Calculated properties

formula & case & functional & remark & initial-state part of the In 3d shift (relative to the same atom without the defect) [eV] & final-state (screening) part of the In 3d shift (relative to the same atom without the defect) [eV] \\
\hline
HfO2 on InGa3Zn2O8 (both amorphous) & In atom (bonded to 5 O at 2.04 to 2.19 Å; 3.1 Å from the defect's centre; 3.4 Å into the amorphous InGa3Zn2O8 from the interface) at C on O's site with added H (charge +4; spin moment 1 μB; 1.0 Å into the amorphous InGa3Zn2O8 from the interface) in a stack & PBEsol ΔSCF on HSE06 geometries & atoms' shifts narrowly missed their lab check; one small model of the interface; includes a wider rearrangement of the stack; atoms move off their sites; a lower structure may be missing & 0.67 & -0.12 \\